[revPBE] orthorhombic BaPbHfZrO6 [Pmmm] (remark: doubtful: the cell and its end members may not have kept one structure): E_mix (ref. BaPbHf2O6 and BaPbZr2O6, both P4/mmm) = -0.039 meV/atom